Simulation summary

r²SCAN run on (10-10) ordered Cs0.5K0.5NaTe surface in P-3m1, #164, 4.6 Å film finished: electron affinity (EA) = 1.90 eV
rMS-RPBEl run on (100) Si2CGe surface in C2, #5, 12.0 Å film finished: electron affinity (EA) = 4.55 eV
TASK run on (10-11) ilmenite magnesium titanate surface, 16.7 Å film finished: electron affinity (EA) = 1.91 eV
HSE run on (10-10) CaAuSb surface in P6_3mc, #186, 12.1 Å film finished: electron affinity (EA) = 3.67 eV